First-principles data

We ran r2SCAN on Ba$_2$Ca$_{13}$Ti$_{15}$Tc$_2$O$_{48}$ (P1) (remark: the magnetic order is undecided) and found that its largest atomic moment is 3.35 μB, its magnetisation is 0.03 T and its lead of parallel spins over the best other order is -4 meV per magnetic atom.